formula, space group, case, method, remark, result
N3 Nb1 Ta2 (010) surface, #38, thickness t = 8.8 Å, DFT (PBEsol), -, electronic density of states near the Fermi level (within about 0.2 eV) 0.507 states/eV per atom
Cr1 Nb1 S2 Se2, #10, -, DFT (PBE), -, electronic density of states near the Fermi level (within about 0.2 eV) 0.351 states/eV per atom; spin polarization near EF 16.21 %; largest atomic spin magnetic moment 2.856 μ_B
Ni1 Pt1 V1, #47, -, DFT (PBE), -, electronic density of states near the Fermi level (within about 0.2 eV) 0.795 states/eV per atom
Ta2NbC3, Immm, "(010) surface, 6.7 Å film", DFT (PBEsol), doubtful, electronic density of states near the Fermi level (within about 0.2 eV) 0.366 states/eV per atom
Cu2SnBi, P-6m2, -, MS2, -, electronic density of states near the Fermi level (within about 0.2 eV) 0.403 states/eV per atom
Pb2 Pd1 (101) surface, #140, thickness t = 4.5 Å, DFT-LDA, doubtful, electronic density of states near the Fermi level (within about 0.2 eV) 0.481 states/eV per atom
B1 Br2 N1 Y2, #8, "2D sheet, 1 ML", PBE+D3(BJ), -, electronic density of states near the Fermi level (within about 0.2 eV) 0.342 states/eV per atom
Co1 Mo1 Ta2 (110) surface, #225, thickness t = 6.7 Å, DFT-LDA, -, electronic density of states near the Fermi level (within about 0.2 eV) 1.053 states/eV per atom; spin polarization near EF -0.92 %; largest atomic spin magnetic moment 0.646 μ_B
AlB2-type NbB2, P6/mmm, "(11-20) surface, 10.8 Å film", WC, doubtful, electronic density of states near the Fermi level (within about 0.2 eV) 0.331 states/eV per atom
Cu1 In2 (010) surface, #12, thickness t = 8.6 Å, DFT (PBE), doubtful, electronic density of states near the Fermi level (within about 0.2 eV) 0.512 states/eV per atom
Co1 Si1 V1 (100) surface, #62, thickness t = 6.0 Å, DFT (PBEsol), doubtful, electronic density of states near the Fermi level (within about 0.2 eV) 0.827 states/eV per atom
HfTa2Ge2Si4, C222, -, optB86b-vdW, -, electronic density of states near the Fermi level (within about 0.2 eV) 0.215 states/eV per atom
Cu1 O2 Sn1, #99, -, vdW-DF2, doubtful, electronic density of states near the Fermi level (within about 0.2 eV) 0.381 states/eV per atom
Ge4 Si2 Ta3 (001) surface, #5, thickness t = 20.0 Å, DFT-LDA, -, electronic density of states near the Fermi level (within about 0.2 eV) 0.540 states/eV per atom
Be1 Co1 Fe1 Si1 (110) surface, #216, thickness t = 7.5 Å, DFT (PBE), doubtful, electronic density of states near the Fermi level (within about 0.2 eV) 0.790 states/eV per atom
B2 RuTi, -, -, DFT (PBEsol), -, electronic density of states near the Fermi level (within about 0.2 eV) 0.269 states/eV per atom; average Fermi velocity 6.599 10⁵ m/s
Hf1 Se1 Te1, #156, "2D sheet, 2 ML", DFT-LDA, -, electronic density of states near the Fermi level (within about 0.2 eV) 0.231 states/eV per atom
C2 Hf3 N1 (001) surface, #139, thickness t = 13.7 Å, LDA (VWN), -, electronic density of states near the Fermi level (within about 0.2 eV) 0.165 states/eV per atom
Be2 Ca1 Ge2 (100) surface, #129, thickness t = 3.9 Å, DFT-LDA, doubtful, electronic density of states near the Fermi level (within about 0.2 eV) 0.373 states/eV per atom
CsCl-type RuZr (110) surface, -, thickness t = 11.4 Å, DFT (PBE), -, electronic density of states near the Fermi level (within about 0.2 eV) 0.677 states/eV per atom
La1 P2 Ru2 (101) surface, #139, thickness t = 3.8 Å, DFT (PBE), -, electronic density of states near the Fermi level (within about 0.2 eV) 1.052 states/eV per atom
Br1 Co1 S1, #59, "2D sheet, 2 ML", vdW-DF-cx, -, electronic density of states near the Fermi level (within about 0.2 eV) 0.286 states/eV per atom
Mo1 Ni1, -, "(110) slab, ~11 Å thick ({100} of the parent cubic lattice)", DFT (PBE), -, electronic density of states near the Fermi level (within about 0.2 eV) 1.007 states/eV per atom
Mo4 Ta1, -, "(0001) slab, around 14 Å thick, {111} surface in the parent cubic setting, substitutional Re on the outermost Mo sites", r2SCAN meta-GGA, doubtful, electronic density of states near the Fermi level (within about 0.2 eV) 0.650 states/eV per atom